Calculated properties

- splitting of an acac ligand from adsorbed Ir(acac)3, giving adsorbed Ir(acac)2 and co-adsorbed acac, on the iridium (111) surface precovered with 3.7 CO per square nanometre, 1.61 nm² cell, acac: acetylacetonate: harmonic transition-state theory on RPBE//rev-vdW-DF2 (remark: DFT didn't follow the whole path; may be too fast, as any rise to the separated fragments isn't counted; the reactant is unbound in this method, so this means little) base-10 logarithm of the forward reaction rate constant in s⁻¹ at 200 °C -2.4, base-10 logarithm of the forward reaction rate constant in s⁻¹ at 300 °C 0.3, base-10 logarithm of the forward reaction rate constant in s⁻¹ at 400 °C 2.3
- Ni(Me-amd)2 adsorbed on Al-terminated Ni2Al3(10-11), Me-amd: N,N'-dimethylacetamidinate: r2SCAN+rVV10//rev-vdW-DF2 (remark: the same calculation in rev-vdW-DF2 missed its lab check; some starts fell apart, so it may be short-lived) binding energy to the surface (negative if bound) -5.64 eV, E_f (vs. Ni(s), CH4(g), NH3(g), H2(g)) 6.06 eV
- Ta in #136, Pd solute: RPBE on r2SCAN geometries (remark: the same calculation in r2SCAN missed its lab check) activation energy for interstitial diffusion at equilibrium, referenced to the most stable site 4.32 eV
- β-Si3N4(0001) with respective NH2 and NH surface densities of 6.0 and 6.0 nm⁻², reaction N-H* + GeMe4 → N-GeMe3* + CH4 (first ligand exchange), A_cell = 1.50 nm²: r2SCAN+rVV10 energy of the slab's highest occupied state with respect to vacuum prior to reaction -4.24 eV, energy of the slab's lowest unoccupied state relative to the vacuum level before reaction -0.54 eV, change in the supercell dipole moment along the outward surface normal from the pre-reaction surface to the TS -0.44 e Å
- Al_In near the a-HfO2/a-In3GaZn2O8 interface, 0.6 Å into the amorphous In3GaZn2O8 from interface 2, at a site bonded to 6 O, Fermi level at the VBM of amorphous In3GaZn2O8, against fcc Al and tetragonal In: DFT (r2SCAN) (remark: one site in one model; not checked against measurements) defect formation energy in charge state 0 -2.96 eV
- wurtzite AlN, pair made of Zr substituting for Al and Zr substituting for Al (Zr_Al–Zr_Al), charge +1, spin 1/2, about Cs symmetry, nucleus: Al with 4 N at 1.86 to 1.91 Å, 3.11 Å from the atom with the most spin: DD-PBE0 on HSE06 geometries (remark: the isotropic part lacks core polarization) isotropic component of the aluminum-27 hyperfine interaction -5.35 MHz, axial part b of the aluminum-27 hyperfine interaction (A∥ = A_iso + 2b) 2.98 MHz
- the reaction SiH2Cl2* → SiH2Cl* + Cl* on Si-terminated CoSi2(111) precovered with 9.0 Cl per nm², 1.12 nm² cell: harmonic transition-state theory on optB88-vdW//rev-vdW-DF2 (remark: the same calculation in rev-vdW-DF2 missed its lab check on clean surfaces' barriers; the barrier may be too high, as the path starts above the reactants' lowest state; may include a further rebuilding of the surface) log10 of the reactive sticking coefficient at 300 °C, neglecting site blocking by the layer -34.0
- β-Ga2O3 in #12, pair made of Ge substituting for Ga and C substituting for O (Ge_Ga–C_O), lowest-energy configuration for each charge state: hybrid DFT (HSE06) (remark: not checked against measurements) ΔE_form at ε_vol = -1.5% (hydrostatic), q = -1, EF at VBM 135 meV, ΔE_form at ε_vol = +1.5% (hydrostatic), q = -1, EF at VBM -135 meV, change in defect formation energy at -2% biaxial strain in the (001) plane for charge state -1, with the Fermi level at the VBM 290 meV, change in defect formation energy at +2% biaxial strain in the (001) plane for charge state -1, with the Fermi level at the VBM -385 meV, formation energy change ΔE_form at the VBM for defect charge -1 (uniaxial stress ∥ [100], -1% strain) 64 meV, formation energy change ΔE_form at the VBM for defect charge -1 (uniaxial stress ∥ [100], +1% strain) -66 meV
- clean (010) face of orthorhombic NiSi (Pnma, shortest axis b), C atom (bonded to H, 2 C and Ru, and to Ni of the surface) of intact adsorbed Ru(EtCp)2, θ = 0.44 nm⁻²: PBEsol ΔSCF on r2SCAN+rVV10 geometries (remark: not checked against measurements; the thin slab distorts; the surface is metastable, as it has a lower form; partly dissociated, with a bond stretched by over 18%) ΔEB(C 1s) after adding the work function Φ of the adsorbate-free surface, relative to C bound to H, 2 C and Ru in gaseous (EtCp)2Ru (1.43, 1.43 and 2.18 Å from its non-H neighbors) -0.54 eV
- ZnTe in #216, Sn substituting for Te (Sn_Te), q = -2, without phonon-carrier scattering: r2SCAN + T-matrix and Boltzmann transport (remark: this method missed its lab check on dopants that give free carriers; the defect's scattering is probably a little low; the change in the bonds probably reaches beyond the atoms calculated) defect concentration for a 10% reduction in lattice thermal conductivity at 300 K 3e+19 cm^-3, defect concentration for a 50% reduction in lattice thermal conductivity at 300 K 4.4e+20 cm^-3
- RuF5(ad) → RuF4(ad) + F(ad) on RuSi(110) (CsCl prototype, Ru/Si-terminated) with CH3 precoverage 7.2 nm⁻², slab cell with a surface area of 0.97 nm²: r2SCAN+rVV10//rev-vdW-DF2 (remark: the same calculation in rev-vdW-DF2 missed its lab check on clean surfaces' barriers; the surface itself rearranges; the layer rearranges into a higher form than its reference, and a lower one may exist; the saddle has no imaginary mode on a rigid slab; the saddle is mainly another motion than the bond's breaking) activation energy from the adsorbed reactant 0.51 eV
- cubic diamond (C), O-vacancy complex (Va_C–O_C), Q = +1, S = 1/2, point group ~Cs: r2SCAN on HSE06 geometries (remark: may be spin-contaminated) net spin magnetization summed over all C sites 0.99 electrons, net spin magnetization summed over all O sites 0.01 electrons
- arsenic dangling-bond site (2 Ga + 1 In back bonds) with extra Cl near the interface that Al2O3 forms with the (110) surface of In0.5Ga0.5As, 1.0 Å into In0.5Ga0.5As from interface 2, bottom In0.5Ga0.5As (110) face / Al2O3: hybrid DFT (HSE06) (remark: one site in one model; shallow levels aren't counted; a lower structure may be missing; the passivant also bonds to other atoms; a nearby site is lower; a lower state of another sort isn't counted) stable charge state q for EF anywhere in the In0.5Ga0.5As band gap 0.00 e
- V_C near the interface in SiO2/4H-SiC model 3, with SiO2 on both polar faces, 6.4 Å from the SiO2/4H-SiC(0001) interface (Si face, interface 1), on the SiC side, site bonded to 4 Si: hybrid DFT (HSE06) (remark: one site in one model) total spin magnetisation in charge state +1 1 μ_B, minimum silicon–silicon separation across the vacancy in the +1 charge state 2.93 Å, max. Hirshfeld spin per atom (Si, q = +1) 0.17 μ_B
- cubic In2O3, Au substituting for In (Au_In), charge +1, spin 1/2, on the In site with 6 O at a mean 2.18 Å, about Ci symmetry, nucleus: O with 3 In at 2.13 to 2.20 Å and 1 Au at 2.27 Å, 2.27 Å from the atom with the most spin, mean of 2 alike: DD-PBE0 on HSE06 geometries (remark: this charge is never the stable one) isotropic hyperfine parameter a for ¹⁷O -80.5 MHz, anisotropic ¹⁷O hyperfine coupling constant b (A∥ = a + 2b) -39.2 MHz, ¹⁷O quadrupolar coupling constant CQ -3.31 MHz, site spin magnetisation (Voronoi-cell integration) 0.242 electrons
- CH3CH(CH2)OH* dissociation to CH3C(CH2)OH* + H* at the (111) surface of platinum: r2SCAN+rVV10//rev-vdW-DF2 (remark: the same calculation in rev-vdW-DF2 missed its lab check) activation energy from the adsorbed reactant 0.37 eV
- clean GaAs(111)B-2×2, reaction H2O(g) → OH* + H* (dissociative adsorption) at two atoms of one trimer (bare As and bare As), 1.66 nm² cell: RPBE//r2SCAN+rVV10 (remark: not checked against measurements) adsorption energy before reaction (negative if bound) 0.07 eV
- tetragonal SrTiO3 in #140, Rh substituting for Ti (Rh_Ti), net magnetization 1 μB (q = 0), 0 μB (q = -1): DFT (r2SCAN) (remark: the carrier changes its orbital on the way; depends on the cell's size; may include a distortion of the host itself; such barriers missed their lab check, and real ones can be far lower) ΔEb for electron capture, q = 0 (classical, from potential energy curves along the configuration coordinate) 0.24 eV, Eb (Marcus), electron capture, q = 0 0.23 eV, activation barrier for capture of a hole at charge -1, Marcus model 0.00 eV
- [Ce(C4H5NO4)(H2O)6]⁺(aq), tricapped trigonal prismatic, doublet, ligand bound by 1 amine N and 2 carboxyl O; ligand, in any protonation state: iminodiacetate: B3LYP-D4/C-PCM with no outer waters (remark: a structure keeps a stray imaginary mode) length of the O–H bond to the most positive H atom 0.970 Å, zero-point energy correction 632.9 kJ mol⁻¹, number of atoms directly bonded to the cerium atom 9
- NiCl2* dissociation to NiCl* + Cl* at the (111) surface of nickel: rev-vdW-DF2 (remark: this method missed its lab check) activation energy from the adsorbed reactant 0.32 eV, ETS relative to the gas-phase reactant -2.86 eV
- gaseous TeCl(NH2), name: amidochlorotellurium: binary-encounter-Bethe (BEB) theory on G0W0 levels//ωB97X-D3(BJ) (remark: not checked against measurements) electron energy at the ionization cross section maximum 62 eV
- gas-phase dissociative electron attachment e⁻ + Hf(iPr)(NMe2)3 → Hf(NMe2)3 + iPr⁻: PBE0-D3(BJ)//ωB97X-D3(BJ) (remark: not checked against measurements) minimum energy thermochemically required for the reaction at 0 K 3.31 eV
- an extra Ir atom in amorphous Ta3N5, mean over cells' lowest sites: HSE06 on r2SCAN geometries (remark: not checked against measurements; a learned potential made the glass; charge or spin leaves the guest in some cells; a charge between them is left out, as it didn't stay on the guest) (1+/1-) thermodynamic transition level above the valence band edge 1.84 eV
- NbP in I41md, free-standing 1.84 nm thick (100) film, 11 atomic layers: DFT (r2SCAN) (remark: magnetic here, unlike the bulk, perhaps spuriously; functionals differ widely on its moments) DOS at EF 0.252 states/(eV atom)